Relaxed structures from a DFT study of these cases:
- a Ga vacancy with added 2 H near the interface of amorphous Al2O3 on amorphous InGaZnO4
- a Ga vacancy near the interface of amorphous Al2O3 on amorphous InGaZnO4

They can include metastable forms and reference structures, such as a clean host or a free molecule. Learned potentials proposed many of the starting structures, and made any amorphous part.

A periodic cell (Al52Ga19H2In20O158Zn20, net moment 1 μB), relaxed in r2SCAN:
271
Lattice="11 0 0 0 11 0 0 0 25.6374" pbc="T T T"
O 7.579 9.485 0.212
O 0.281 9.921 0.246
Ga 8.287 3.757 0.32
In 2.562 3.947 0.481
Zn 6.94 0.255 0.672
Zn 3.549 0.532 0.658
O 5.696 7.196 0.668
Ga 5.684 5.304 1.081
O 8.944 5.336 1.108
In 3.555 7.503 1.094
O 1.373 7.718 1.131
In 9.408 9.089 1.065
O 5.856 3.219 1.179
In 10.925 6.147 1.16
O 3.829 5.379 1.303
O 3.071 2.2 1.611
O 9.063 2.666 1.618
Zn 10.97 2.896 1.648
O 3.337 9.797 1.561
O 0.392 0.974 1.746
Zn 1.461 9.633 1.866
O 0.9 4.488 2.182
O 5.81 0.282 2.325
O 9.64 7.539 2.547
O 8.792 10.591 2.477
Ga 5.792 2.105 2.581
O 6.36 5.549 2.873
Zn 8.421 5.814 2.98
Ga 10.368 0.29 3.104
O 4.231 7.693 3.117
Ga 2.815 2.012 3.405
Zn 8.816 2.858 3.519
O 0.406 9.726 3.53
In 4.264 9.873 3.461
O 1.062 6.742 3.742
O 7.134 2.05 3.864
O 4.565 2.658 3.882
Zn 4.954 4.669 3.976
Ga 1.327 4.891 3.967
Ga 10.723 7.984 3.995
O 2.864 0.328 4.071
In 7.36 10.894 4.156
O 1.621 3.006 4.339
O 9.292 4.532 4.279
In 5.972 7.3 4.317
Zn 2.86 7.144 4.386
O 6.015 9.358 4.407
O 10.078 1.45 4.502
O 3.182 5.191 4.571
O 7.863 6.867 5.025
Zn 1.613 10.239 5.096
O 2.973 8.878 5.223
Ga 5.665 2.377 5.511
O 6.125 4.194 5.527
O 8.745 10.036 5.488
Zn 0.059 2.93 5.617
O 10.582 8.069 5.792
O 0.791 4.874 5.881
O 6.433 0.787 5.953
In 8.199 4.953 5.984
O 5 6.881 6.171
In 2.73 3.966 6.336
In 9.737 0.508 6.521
O 4.112 2.291 6.615
In 8.595 8.219 6.612
Zn 0.206 6.484 6.741
O 0.755 10.685 6.77
O 9.644 2.609 7.023
O 1.408 2.452 7.117
In 3.819 8.327 7.055
Zn 2.718 0.94 7.372
Zn 5.58 5.443 7.397
O 9.319 6.264 7.411
O 1.681 7.622 7.665
O 3.986 10.379 7.712
O 7.329 4.388 7.816
O 6.936 8.792 7.815
In 6.189 10.8 7.756
O 3.913 4.57 7.932
Ga 0.778 9.252 7.962
O 8.342 0.382 8.139
In 8.019 2.517 8.535
Ga 4.449 2.855 8.523
O 10.044 9.02 8.622
O 6.008 1.826 8.683
In 0.157 3.012 8.73
Zn 8.444 5.48 9.049
O 4.059 8.072 9.182
O 3.18 1.623 9.268
O 5.94 6.109 9.298
O 1.828 9.791 9.415
O 10.88 1.11 9.547
Zn 2.25 7.203 9.547
O 9.372 3.777 9.659
In 6.307 8.112 9.712
Ga 3.738 9.854 9.717
O 1.561 3.949 9.915
O 5.644 10.251 9.926
In 9.301 10.891 9.963
Ga 9.962 7.894 10.138
Zn 1.6 0.536 10.153
O 0.433 6.864 10.34
O 8.31 7.046 10.26
O 4.634 3.558 10.351
Ga 4.769 5.409 10.52
Zn 6.042 1.229 10.569
O 8.012 1.457 10.601
Ga 2.895 2.966 10.828
O 3.067 6.122 10.932
O 9.727 9.361 11.302
In 1.058 5.233 11.539
O 3.369 9.811 11.628
O 2.111 1.54 11.669
In 9.174 2.779 11.726
Zn 7.668 6.249 12.025
O 5.608 5.961 12.105
H 5.522 7.474 12.117
O 5.989 8.393 12.054
O 5.244 1.174 12.267
O 10.92 3.643 12.307
O 2.935 4.226 12.383
O 8.168 4.485 12.415
Zn 5.074 10.244 12.443
H 3.356 7 12.505
O 10.124 1.039 12.78
Ga 0.939 1.334 13.018
Ga 9.86 8.986 13.109
Ga 2.364 9.23 13.109
Zn 4.486 4.892 13.343
O 3.316 7.553 13.311
O 8.416 7.724 13.273
O 0.617 8.326 13.319
O 0.654 5.621 13.605
Ga 5.972 1.995 13.682
O 7.824 2.163 13.794
Ga 6.818 8.427 13.841
O 1.567 10.792 13.829
O 5.902 3.793 14.024
Al 0.073 4.028 14.091
Al 7.771 4.037 14.068
O 6.345 10.185 14.069
O 1.045 2.565 14.328
Al 0.713 7.045 14.557
O 9.534 9.921 14.64
In 9.346 1.041 14.798
O 9.454 3.852 14.863
O 7.482 5.588 15.018
O 3.206 9.284 14.97
O 4.165 5.739 15.204
Al 3.707 7.562 15.215
O 5.777 7.625 15.224
O 5.351 1.438 15.378
Al 2.014 10.461 15.544
O 2.052 6.827 15.634
O 10.294 7.251 15.577
Al 6.235 10.932 15.673
O 3.117 3.442 15.801
Al 5.844 5.728 15.807
Al 2.488 5.096 16.025
Al 8.73 6.481 15.964
Al 1.456 2.552 16.068
O 0.706 4.307 16.058
Al 9.9 8.97 16.125
O 7.867 0.321 16.237
O 2.281 1.011 16.269
O 8.232 8.208 16.331
O 0.571 9.665 16.309
Al 4.635 2.779 16.379
O 10.562 1.9 16.458
Al 9.826 3.591 16.667
O 5.756 4.137 16.746
O 5.59 9.748 16.789
Al 6.567 8.212 16.936
O 8.082 2.847 17.238
O 8.952 5.181 17.179
O 3.983 7.686 17.247
O 6.635 6.392 17.382
Al 7.288 4.379 17.605
O 2.802 10.194 17.677
Al 7.918 1.187 17.774
O 2.547 5.256 17.802
Al 4.244 9.317 17.832
O 4.328 1.969 17.905
O 1.577 2.604 18.027
Al 1.064 9.615 18.02
Al 2.679 1.072 18.109
Al 2.772 6.908 18.31
O 10.195 9.116 18.429
O 10.349 3.536 18.478
O 1.405 7.981 18.534
O 6.506 0.557 18.635
Al 10.919 1.808 18.611
Al 1.185 4.337 18.596
O 9.352 0.836 18.738
O 6.789 8.517 18.709
O 0.903 0.218 18.792
O 0.144 5.776 18.85
Al 7.231 6.799 19.15
Al 9.484 5.075 19.193
Al 10.727 7.464 19.233
O 7.494 4.772 19.323
O 8.973 6.866 19.325
Al 5.143 1.543 19.453
O 4.584 9.357 19.622
Al 9.502 10.303 19.603
Al 6.408 9.988 19.78
O 3.365 0.917 19.861
O 3.482 6.758 19.927
O 1.89 4.265 20.314
O 0.473 1.927 20.414
O 6.012 2.826 20.442
O 5.973 6.411 20.354
O 8.024 10.191 20.49
Al 0.999 0.209 20.684
Al 4.864 7.783 20.743
Al 6.173 4.644 20.784
O 2.106 9.778 20.833
O 5.587 0.375 20.864
O 9.793 4.731 20.922
Al 3.787 10.509 20.925
Al 2.964 5.493 21.039
O 0.14 7.506 20.964
O 10.48 10.348 21.031
Al 1.305 3.021 21.452
O 6.22 8.804 21.451
O 4.389 4.589 21.621
Al 6.611 1.68 21.814
Al 0.067 5.814 21.792
Al 1.688 8.194 21.76
O 3.628 8.236 22.01
O 1.834 6.29 22.139
Al 7.611 9.639 22.121
O 8.283 2.355 22.241
O 7.208 4.87 22.297
Al 8.896 4.213 22.378
O 1.006 0.482 22.5
O 2.698 2.473 22.479
O 0.433 3.979 22.626
O 3.879 10.951 22.742
Al 10.625 10.252 22.84
Al 4.149 3.387 22.907
O 6.993 0.116 22.997
O 9.076 9.092 22.971
O 5.622 2.424 23.116
O 9.795 5.969 23.066
Al 2.472 0.867 23.287
O 0.78 8.872 23.264
O 5.035 6.436 23.61
Al 4.146 7.901 23.643
Al 6.59 5.761 23.711
Al 5.356 10.829 23.733
Al 9.279 7.481 23.757
Al 8.717 1.739 23.867
O 10.012 0.543 24.168
O 9.315 3.562 24.203
O 7.584 7.173 24.196
O 5.36 9.125 24.247
Al 0.103 3.938 24.325
O 4.058 3.481 24.675
O 2.824 8.037 24.767
O 2.143 0.543 24.946
Al 5.715 2.653 25.017
Al 1.045 8.405 25.012
O 6.688 4.608 25.098
O 5.198 0.818 25.213
O 7.509 1.96 25.172
O 0.986 5.158 25.209
O 10.263 7.678 25.224
Al 6.555 8.225 25.208
O 0.578 2.584 25.351
Al 0.443 0.749 25.506

A periodic cell (Al52Ga19H2In20O158Zn20, charge +2, net moment 1 μB), relaxed in r2SCAN:
271
Lattice="11 0 0 0 11 0 0 0 25.6374" pbc="T T T"
Ga 8.276 3.722 0.11
O 7.594 9.454 0.197
O 0.284 9.884 0.232
In 2.6 3.948 0.494
Zn 3.516 0.522 0.678
O 5.726 7.17 0.667
Zn 6.838 0.117 0.772
Ga 5.696 5.282 1.111
In 3.598 7.511 1.096
O 1.41 7.705 1.133
In 9.422 9.07 1.059
O 5.81 3.193 1.18
O 8.986 5.199 1.186
In 0.008 6.127 1.218
O 3.845 5.381 1.316
O 3.007 2.181 1.639
Zn 0.086 2.855 1.619
O 9.13 2.993 1.63
O 3.342 9.788 1.589
O 0.253 0.943 1.698
Zn 1.466 9.617 1.848
O 0.94 4.449 2.203
O 5.747 0.268 2.386
O 9.632 7.487 2.522
O 8.747 10.575 2.462
Ga 5.812 2.104 2.602
O 6.379 5.518 2.895
Ga 10.327 0.248 3.121
Zn 8.405 5.832 3.07
O 4.279 7.668 3.117
Ga 2.834 2.005 3.449
O 0.375 9.692 3.486
In 4.245 9.851 3.51
Zn 8.872 2.864 3.584
O 1.039 6.69 3.685
O 7.218 2.017 3.778
O 4.59 2.647 3.916
Zn 4.975 4.67 4.016
Ga 1.324 4.851 3.997
Ga 10.716 7.944 3.977
O 2.85 0.322 4.114
In 7.348 10.888 4.181
O 9.349 4.545 4.295
Zn 2.851 7.099 4.308
O 1.626 2.984 4.383
In 5.979 7.299 4.375
O 10.094 1.446 4.494
O 6 9.358 4.477
O 3.188 5.165 4.601
O 7.893 6.848 5.017
O 2.929 8.819 5.149
Zn 1.572 10.177 5.053
O 8.76 10.056 5.501
Ga 5.614 2.392 5.586
O 6.139 4.177 5.577
Zn 0.086 2.912 5.661
O 10.608 8.08 5.766
O 6.455 0.84 5.94
O 0.806 4.883 5.903
In 8.284 4.948 6.019
O 4.989 6.808 6.197
In 2.714 4.003 6.394
In 9.729 0.532 6.555
In 8.637 8.226 6.627
O 4.054 2.328 6.66
O 0.779 10.714 6.737
Zn 0.259 6.511 6.763
O 9.626 2.644 7.007
In 3.785 8.298 7.003
Zn 2.653 0.845 7.224
O 1.423 2.477 7.179
Zn 5.643 5.371 7.384
O 9.384 6.268 7.403
O 4.026 10.358 7.462
O 1.678 7.647 7.635
In 6.207 10.771 7.699
O 7.383 4.457 7.843
O 6.938 8.748 7.762
Ga 0.747 9.256 7.904
O 8.308 0.408 8.141
O 3.904 4.521 8.076
In 7.995 2.549 8.531
Ga 4.306 2.625 8.613
O 10.008 9.035 8.554
O 5.995 1.874 8.655
In 0.16 3.007 8.777
Zn 8.566 5.488 9.062
O 4.075 8.234 9.105
O 3.225 1.138 9.195
O 10.841 1.046 9.404
O 5.778 5.993 9.396
O 1.804 9.689 9.409
In 6.188 8.016 9.586
Ga 3.776 10.104 9.552
O 9.388 3.772 9.669
Zn 2.171 7.596 9.671
O 5.666 10.363 9.81
Ga 4.194 5.242 9.877
O 1.601 3.868 9.975
In 9.238 10.921 9.981
Zn 1.51 0.475 10.098
Ga 9.94 7.947 10.101
O 8.314 7.056 10.197
O 0.377 6.9 10.346
O 4.401 3.427 10.382
Zn 6.046 1.216 10.539
O 7.998 1.519 10.6
O 2.968 6.227 10.806
Ga 2.78 2.977 11.178
O 9.798 9.414 11.283
In 1.058 5.278 11.532
O 2.019 1.413 11.644
O 6.212 8.602 11.635
O 3.453 9.796 11.602
In 9.109 2.847 11.746
Zn 7.981 6.458 12.051
H 3.266 6.846 12.102
O 5.278 1.163 12.264
O 10.872 3.661 12.292
O 8.099 4.622 12.392
Zn 5.192 10.219 12.381
O 2.69 4.15 12.578
O 6.128 7.434 12.558
O 10.072 0.993 12.769
H 4.478 7.484 12.821
Ga 0.881 1.281 13.031
O 3.502 7.365 12.983
Ga 9.988 9.141 13.115
Ga 2.436 9.274 13.051
O 8.628 7.832 13.346
O 0.73 8.363 13.308
Ga 5.986 2.054 13.638
O 0.517 5.685 13.588
O 7.829 2.268 13.755
Zn 4.017 4.427 13.795
O 1.623 10.797 13.837
O 5.843 3.875 13.931
Al 7.747 4.136 14.044
Al 0.056 4.049 14.063
Ga 6.986 8.329 14.06
O 6.361 10.064 14.077
O 0.931 2.521 14.336
Al 0.688 7.085 14.558
O 9.63 9.986 14.706
In 9.335 1.09 14.801
O 9.435 3.903 14.874
O 3.24 9.192 14.867
O 7.48 5.67 15.009
O 5.369 1.447 15.326
O 4.162 5.762 15.319
Al 3.741 7.565 15.444
O 5.751 7.618 15.374
Al 2.082 10.439 15.53
O 2.064 6.828 15.58
Al 6.226 10.913 15.634
O 3.16 3.466 15.703
O 10.334 7.282 15.666
Al 5.861 5.753 15.851
Al 1.427 2.532 16.047
O 0.738 4.307 16.037
Al 8.773 6.49 15.974
Al 2.446 5.109 16.066
O 7.84 0.358 16.211
O 2.316 1.02 16.239
Al 9.945 9.001 16.194
O 8.205 8.229 16.259
O 0.66 9.635 16.296
Al 4.664 2.768 16.366
O 10.559 1.913 16.486
Al 9.812 3.6 16.678
O 5.798 4.124 16.713
O 5.599 9.765 16.816
Al 6.585 8.219 16.988
O 8.953 5.189 17.189
O 8.093 2.853 17.272
O 3.949 7.716 17.321
O 6.649 6.382 17.441
Al 7.298 4.387 17.635
O 2.844 10.204 17.639
Al 7.916 1.185 17.772
O 2.548 5.263 17.825
O 4.346 1.98 17.887
Al 4.281 9.348 17.895
O 1.601 2.608 18.003
Al 1.111 9.619 18.002
Al 2.699 1.079 18.09
O 10.181 9.115 18.338
Al 2.765 6.901 18.389
O 10.37 3.539 18.483
Al 10.924 1.8 18.588
Al 1.192 4.322 18.624
O 1.415 7.996 18.559
O 6.515 0.553 18.662
O 9.359 0.817 18.72
O 6.819 8.527 18.741
O 0.932 0.215 18.771
O 0.161 5.772 18.857
Al 9.503 5.069 19.222
Al 7.256 6.796 19.185
Al 10.744 7.459 19.23
O 8.998 6.87 19.341
Al 5.149 1.542 19.444
O 7.511 4.779 19.353
Al 9.51 10.283 19.574
O 4.615 9.367 19.665
O 3.42 0.895 19.839
Al 6.434 10.002 19.819
O 3.507 6.747 19.973
O 1.913 4.254 20.325
O 0.494 1.913 20.398
O 5.998 2.855 20.412
O 5.998 6.428 20.393
O 8.056 10.186 20.509
Al 1.004 0.196 20.675
Al 6.184 4.661 20.798
Al 4.886 7.785 20.789
O 2.126 9.781 20.828
O 5.639 0.397 20.915
O 9.811 4.693 20.937
O 0.178 7.496 20.949
O 10.507 10.297 20.992
Al 3.796 10.504 20.951
Al 2.982 5.472 21.078
Al 1.309 3.006 21.456
O 6.236 8.826 21.488
O 4.409 4.571 21.654
Al 6.598 1.754 21.754
Al 0.092 5.804 21.794
Al 1.71 8.179 21.76
O 3.642 8.264 22.022
Al 7.66 9.604 22.13
O 1.859 6.289 22.158
O 8.265 2.308 22.256
O 7.217 4.834 22.305
Al 8.913 4.173 22.402
O 1 0.454 22.496
O 2.705 2.435 22.468
O 0.475 3.984 22.632
Al 10.647 10.196 22.813
O 3.896 10.947 22.759
Al 4.15 3.344 22.911
O 9.832 5.999 23.031
O 9.111 9.048 22.959
O 7.121 0.099 23.101
O 5.618 2.354 23.126
Al 2.463 0.842 23.294
O 0.801 8.838 23.265
O 5.066 6.465 23.587
Al 4.162 7.918 23.65
Al 6.602 5.75 23.701
Al 5.382 10.838 23.739
Al 8.471 1.345 23.767
Al 9.312 7.457 23.768
O 9.963 0.435 24.128
O 9.319 3.708 24.178
O 7.618 7.138 24.21
O 5.389 9.132 24.247
Al 0.1 3.926 24.322
O 4.061 3.441 24.677
O 2.85 8.037 24.778
O 2.124 0.521 24.952
Al 5.696 2.611 25.047
Al 1.064 8.374 25.013
O 6.673 4.604 25.1
O 5.211 0.785 25.248
O 7.531 1.948 25.183
O 1.006 5.113 25.245
Al 6.57 8.192 25.192
O 0.516 2.53 25.308
O 10.277 7.623 25.256
Al 0.393 0.708 25.458

A periodic cell (Al52Ga19H2In20O158Zn20, charge +1), relaxed in r2SCAN:
271
Lattice="11 0 0 0 11 0 0 0 25.6374" pbc="T T T"
O 7.584 9.482 0.222
O 0.281 9.912 0.249
Ga 8.298 3.748 0.323
In 2.574 3.937 0.503
Zn 6.951 0.251 0.687
Zn 3.551 0.521 0.665
O 5.704 7.184 0.669
Ga 5.694 5.295 1.094
O 8.967 5.322 1.111
In 3.57 7.497 1.094
O 1.384 7.71 1.141
In 9.413 9.08 1.068
O 5.856 3.212 1.192
In 10.946 6.134 1.172
O 3.839 5.371 1.329
O 3.087 2.184 1.634
O 9.073 2.649 1.617
Zn 10.977 2.881 1.644
O 3.349 9.792 1.586
O 0.406 0.961 1.752
Zn 1.47 9.632 1.853
O 0.926 4.456 2.189
O 5.831 0.273 2.356
O 8.793 10.589 2.479
Ga 5.8 2.101 2.593
O 9.641 7.532 2.55
O 6.382 5.535 2.888
Zn 8.438 5.806 2.972
Ga 10.368 0.289 3.101
O 4.277 7.67 3.112
Ga 2.831 1.996 3.424
Zn 8.835 2.852 3.514
O 0.401 9.715 3.508
In 4.276 9.852 3.483
O 1.047 6.702 3.731
O 7.147 2.068 3.869
O 4.579 2.657 3.909
Zn 4.97 4.666 3.976
Ga 1.323 4.857 3.978
Ga 10.732 7.973 3.988
O 2.902 0.329 4.129
In 7.366 10.891 4.147
O 9.349 4.525 4.259
Zn 2.861 7.107 4.312
In 6.006 7.291 4.334
O 1.642 2.984 4.378
O 10.096 1.447 4.508
O 6.024 9.351 4.452
O 3.194 5.168 4.594
O 7.906 6.854 5.028
Zn 1.607 10.191 5.043
O 2.952 8.825 5.16
Ga 5.684 2.382 5.523
O 8.753 10.038 5.495
Zn 0.091 2.912 5.646
O 6.136 4.197 5.562
O 10.64 8.103 5.792
O 0.819 4.864 5.901
O 6.486 0.817 5.952
In 8.304 4.952 5.978
O 5.021 6.816 6.177
In 2.747 3.969 6.35
In 9.738 0.52 6.516
O 4.11 2.316 6.646
In 8.647 8.211 6.609
Zn 0.281 6.5 6.74
O 0.801 10.722 6.733
O 9.676 2.62 7.032
In 3.814 8.287 6.994
Zn 2.683 0.836 7.21
O 1.464 2.474 7.185
Zn 5.678 5.343 7.303
O 9.406 6.259 7.392
O 4.056 10.343 7.473
O 1.702 7.632 7.642
In 6.246 10.762 7.698
O 7.417 4.429 7.809
O 6.97 8.742 7.772
Ga 0.763 9.245 7.866
O 8.354 0.394 8.141
O 3.945 4.512 8.059
In 8.033 2.534 8.527
Ga 4.342 2.591 8.585
O 10.05 9.028 8.579
O 6.031 1.859 8.674
In 0.188 3.005 8.773
Zn 8.571 5.478 9.04
O 4.094 8.207 9.107
O 3.253 1.129 9.188
O 5.869 5.989 9.368
O 1.831 9.699 9.379
O 10.889 1.075 9.486
Ga 3.803 10.097 9.527
In 6.225 8.022 9.587
O 9.41 3.772 9.675
Zn 2.19 7.653 9.67
Ga 4.321 5.19 9.817
O 5.685 10.341 9.805
O 1.604 3.935 9.982
In 9.29 10.909 9.975
Zn 1.563 0.463 10.131
Ga 9.992 7.943 10.121
O 8.382 7.034 10.208
O 4.416 3.41 10.374
O 0.465 6.928 10.394
Zn 6.08 1.183 10.549
O 8.024 1.494 10.592
O 3.082 6.218 10.778
Ga 2.776 3.023 11.175
O 9.83 9.408 11.297
In 0.987 5.265 11.575
H 3.4 6.573 11.637
O 6.228 8.581 11.629
O 3.443 9.737 11.608
O 2.055 1.449 11.661
In 9.11 2.823 11.753
Zn 8.01 6.449 12.063
O 5.274 1.133 12.254
O 10.878 3.619 12.315
O 8.113 4.608 12.395
Zn 5.171 10.186 12.39
O 6.158 7.395 12.532
O 2.692 4.232 12.552
O 10.071 0.987 12.777
H 4.418 7.517 12.919
Ga 0.884 1.279 13.028
Ga 9.999 9.146 13.136
Ga 2.47 9.222 13.117
O 3.517 7.441 13.296
O 0.72 8.351 13.341
O 8.636 7.834 13.351
Ga 5.963 2.038 13.631
O 0.408 5.682 13.592
O 7.807 2.249 13.736
Zn 4.001 4.444 13.818
O 1.598 10.782 13.825
O 5.825 3.862 13.898
Al 7.729 4.119 14.041
Al 0.037 4.029 14.101
Ga 6.981 8.311 14.05
O 6.348 10.048 14.07
O 0.941 2.51 14.341
Al 0.646 7.067 14.576
O 9.61 9.988 14.718
In 9.321 1.092 14.806
O 9.409 3.847 14.882
O 7.471 5.652 15.01
O 3.224 9.274 14.968
O 5.35 1.439 15.322
O 4.152 5.734 15.343
Al 3.717 7.557 15.269
O 5.753 7.603 15.354
Al 2.031 10.466 15.538
O 2.043 6.809 15.556
Al 6.207 10.902 15.629
O 3.146 3.458 15.709
O 10.309 7.283 15.699
Al 5.845 5.752 15.86
O 0.725 4.309 16.01
Al 8.74 6.496 15.998
Al 1.414 2.537 16.061
Al 2.445 5.112 16.073
O 7.82 0.361 16.204
Al 9.919 9.007 16.215
O 2.299 1.028 16.259
O 8.179 8.234 16.268
O 0.622 9.661 16.321
Al 4.647 2.755 16.377
O 10.55 1.911 16.492
Al 9.777 3.58 16.692
O 5.79 4.109 16.706
O 5.585 9.761 16.811
Al 6.547 8.211 16.983
O 8.937 5.177 17.188
O 8.076 2.845 17.276
O 3.938 7.702 17.282
O 6.644 6.368 17.436
Al 7.279 4.378 17.642
O 2.818 10.22 17.688
Al 7.893 1.175 17.774
O 2.521 5.262 17.828
O 4.332 1.982 17.905
Al 4.244 9.329 17.861
O 1.581 2.619 18.011
Al 1.096 9.626 18.022
Al 2.682 1.085 18.113
Al 2.761 6.911 18.363
O 10.162 9.118 18.363
O 10.349 3.541 18.488
O 6.495 0.55 18.65
Al 10.905 1.804 18.603
Al 1.175 4.329 18.643
O 1.395 7.992 18.558
O 9.339 0.822 18.722
O 6.793 8.512 18.734
O 0.899 0.223 18.786
O 0.14 5.775 18.86
Al 9.482 5.075 19.219
Al 7.232 6.792 19.191
Al 10.724 7.462 19.238
O 8.975 6.871 19.331
O 7.502 4.769 19.357
Al 5.142 1.544 19.468
O 4.584 9.353 19.643
Al 9.493 10.295 19.593
Al 6.403 9.988 19.808
O 3.371 0.924 19.861
O 3.48 6.748 19.96
O 1.891 4.258 20.338
O 0.473 1.929 20.405
O 5.969 6.405 20.383
O 6.011 2.825 20.454
O 8.027 10.19 20.5
Al 0.995 0.208 20.682
Al 6.169 4.638 20.818
Al 4.864 7.78 20.774
O 2.109 9.783 20.832
O 5.585 0.376 20.879
O 9.798 4.731 20.938
Al 3.787 10.515 20.938
O 0.142 7.505 20.968
O 10.486 10.329 21.012
Al 2.963 5.484 21.076
Al 1.299 3.007 21.47
O 6.224 8.804 21.463
O 4.388 4.578 21.646
Al 6.615 1.677 21.828
Al 0.067 5.815 21.81
Al 1.69 8.196 21.77
O 3.624 8.242 22.025
Al 7.617 9.637 22.136
O 1.829 6.292 22.16
O 8.286 2.352 22.25
O 7.211 4.864 22.318
Al 8.902 4.21 22.397
O 0.998 0.485 22.495
O 2.695 2.464 22.494
O 0.431 3.973 22.638
Al 10.624 10.245 22.837
O 3.879 10.949 22.753
Al 4.147 3.372 22.927
O 6.998 0.113 23.007
O 9.084 9.086 22.975
O 5.622 2.412 23.131
O 9.795 5.964 23.078
Al 2.465 0.856 23.295
O 0.786 8.875 23.268
O 5.038 6.438 23.609
Al 6.592 5.76 23.729
Al 4.149 7.903 23.655
Al 5.359 10.83 23.745
Al 9.282 7.476 23.769
Al 8.719 1.731 23.875
O 10.015 0.533 24.169
O 9.322 3.554 24.215
O 7.588 7.173 24.206
Al 0.111 3.928 24.339
O 5.363 9.125 24.259
O 4.062 3.471 24.694
O 2.827 8.036 24.778
O 2.144 0.524 24.953
Al 5.719 2.644 25.033
Al 1.047 8.398 25.016
O 6.694 4.606 25.114
O 5.204 0.81 25.232
O 7.512 1.955 25.181
O 0.999 5.145 25.223
O 10.273 7.667 25.231
Al 6.559 8.224 25.216
O 0.587 2.569 25.354
Al 0.444 0.736 25.509
